According to PBE+D3(BJ), Al2SbAs [P-4m2] has an average electron effective mass of 0.15 m0. According to GGA-PBE, BiCuK2I6 [Fm-3m, cubic] has an average electron effective mass of 0.20 m0. At the r²SCAN level, beta-CrPO4 [Cmcm] (remark: not the ground state) shows an average electron effective mass of 1.33 m0. According to GGA-PBE, Sn2LaKO6 [P4/mmm, tetragonal] has an average electron effective mass of 0.19 m0. At the GGA-PBEsol level, K2AgVTe4 [Fddd] shows an average electron effective mass of 1.19 m0. At the GGA-PBE level, YBO3 [Pm-3m, cubic] shows an average electron effective mass of 0.47 m0. At the GGA-PBE level, Sc2InN3 [P-3m1] (at 3 GPa) shows an average electron effective mass of 0.52 m0. According to LDA (VWN), Au3AgO2 [R-3m, rhombohedral] has an average electron effective mass of 0.76 m0. At the PBE+D3(BJ) level, PbSrAsBr [Pmm2, orthorhombic] (at 1.5 GPa) (remark: doubtful) shows an average electron effective mass of 0.82 m0. According to GGA-PBEsol, Cd2Zn3S4Se [R3m] has an average electron effective mass of 0.13 m0. At the GGA-PBEsol level, ordered CuCl0.5I0.5 [P3m1, trigonal] shows an average electron effective mass of 0.19 m0. According to MS2, Zr3GeO8 [C2/m, monoclinic] has an average electron effective mass of 0.62 m0. According to LAK, GaLiO2 [P4/mmm, tetragonal] (-1.6% uniaxial strain along [001]) has an average electron effective mass of 0.23 m0. At the LAK level, Zn2MgO3 [Imm2, orthorhombic] shows an average electron effective mass of 0.28 m0. At the GGA-PBEsol level, monoclinic NaN3 (at 6 GPa) (remark: doubtful) shows an average electron effective mass of 2.10 m0. According to GGA-PBEsol, CaCsI3 [Pnma, orthorhombic] (on the lattice of RbCaI3) has an average electron effective mass of 0.68 m0.